Calculated properties

Task: estimate the r²SCAN+rVV10 result for wurtzite GaN with Y on 16.7% of the cation sites ((0001) film at -2% biaxial strain, one quasi-random Ga40Y8N48 cell, lowest unconstrained path found for polarization reversal in 48 formula units).
Answer: volume per cation site (at the transition state) 24.51 Å³, c/a ratio (at the transition state) 1.698 and calculated band gap (at the transition state) 2.13 eV

Task: estimate the RPBE on rescaled r²SCAN geometries result for a free-standing (100) slab, 0.77 nm thick, of Ir [Fm-3m] (slab of 4 atomic layers, ordered F adlayer (6.7 atoms/nm²) on the top surface, 300 K, transport along [001]) (remark: not checked against measurements).
Answer: ballistic conductance per width (Fermi level shifted by -0.2 eV) 15.3 G₀/nm, ballistic conductance per width (Fermi level shifted by -0.1 eV) 15.2 G₀/nm, ballistic conductance per width (Fermi level shifted by +0.1 eV) 14.5 G₀/nm and ballistic conductance per width (Fermi level shifted by +0.2 eV) 13.3 G₀/nm

Q: What does rev-vdW-DF2 give for the band of the antisymmetric C-H stretch of CH3 bonded to Si (6 modes per cell) at the reacting site after the step SiMe3(NMe2) → SiMe3* + NMe2* on p(2×2) asymmetric-dimer phase of bare Si(100) (supercell cross-section 1.2 nm²) (remark: not checked against measurements; the product may have lower forms)?
A: The infrared intensity (per cell, field normal to the surface) is 12 km/mol.

Q: What does r²SCAN with HSE06 band edges give for a Ge(Ti) center in rutile (TiO2) (chemical potentials referenced to the elemental phases) (remark: not checked against measurements)?
A: The formation energy with Fermi level in mid gap is 4.70 eV and the most stable charge with Fermi level in mid gap is 0.00 e.

Q: What does PBEsol give for an isolated Cu adatom on W(110) with 25% Ru in the top layer (remark: not checked against measurements; the added element's arrangement is assumed)?
A: The hopping diffusion barrier in the easiest direction is 0.372 eV.

Task: estimate the r²SCAN+rVV10 result for the reaction Al-N + HBr → Al-Br + H-N of one molecule with one Al-N bond in AlN (amorphous) (one reaction site selected for a low transition state, bond length 1.86 Å, 4 N on the attacked Al, 4 Al on the leaving N, angles to that bond at N of 86°, 107° and 162°) (remark: this method missed its lab check on reaction energies; a learned potential made the glass; other bonds change too; the search is unsure in glasses with a metal; the molecule falls apart with no barrier; the attacked bond doesn't fully break).
Answer: free energy of reaction (each gas at 1 bar, 25 °C) 0.77 eV, free energy of reaction (each gas at 1 bar, 400 °C) 1.40 eV and free energy of reaction (each gas at 1 bar, 900 °C) 2.22 eV

Task: estimate the PBE0-D3(BJ)//ωB97X-D3(BJ) result for the gas-phase dissociative ionization e⁻ + AlMe2(OSiH3) → AlMe2 + SiH3O⁺ (rearranged) + 2 e⁻ (remark: not checked against measurements).
Answer: thermochemical threshold energy at 0 K 11.91 eV

Task: estimate the scalar-relativistic LDA result for an isolated pair of neutral Co and Bi atoms (lowest electronic state found, classical scattering by the repulsive part of the potential, by centre-of-mass energy) (remark: not checked against measurements).
Answer: momentum-transfer cross section (at 100 eV) 4.68 Å², momentum-transfer cross section (at 300 eV) 3.03 Å², momentum-transfer cross section (at 1000 eV) 1.69 Å² and momentum-transfer cross section (at 3000 eV) 0.937 Å²